crystal  space group  system  theory  remark  ΔE_sub [eV]
WO3  Pm-3m  F substituting for O, 1 in 24  LAK  doubtful: it includes the strain energy of another functional's geometry  -1.56
MgO  R-3m  P substituting for O, under -2.4% of biaxial strain in the (111) plane, 1 in 16  SevenNet-l3i5 (machine-learned potential)  -  8.28
AgSbO3  Fd-3m  Sn substituting for Sb, 1 in 8  r²SCAN  -  1.05
lanthanum chloride  P-3, trigonal  Se substituting for Cl, 1/18 substitution  WC  doubtful: it includes the strain energy of another functional's geometry  3.09